crystal & space group & theory & VB1–VB2 splitting [eV] \\
\hline
Mg3(OH)2F4 & Pnnm & r²SCAN & 0.00 \\